Fe substituting for Co in Co2HfSi2 (I4/mmm) (25% Fe) was studied in DFT (PBE), where its density of electronic states g(E) within roughly 0.4 eV on either side of the Fermi level equals 0.567 states/eV per atom.
the hafnium zirconium nitride HfZr2N2 (P2/m) was studied in DFT (PBE), where its density of electronic states g(E) within roughly 0.4 eV on either side of the Fermi level equals 0.472 states/eV per atom and its enthalpy of mixing ΔH_mix from the R-3m end members Hf3N2 and Zr3N2 equals -4.427 meV per atom.
A neutral Al-on-Zr antisite (site 2 of 3) in Zr5Al2C3 (R-3m) (30-atom cell) was studied in DFT (PBEsol), where its density of electronic states g(E) within roughly 0.4 eV on either side of the Fermi level equals 0.368 states/eV per atom.
Within DFT (PBEsol), Sb substituting for Si (site 4 of 8) in ZrTi2TaSi8 (Pmm2) (3.12% Sb) is found to have a density of electronic states g(E) within roughly 0.4 eV on either side of the Fermi level of 0.383 states/eV per atom.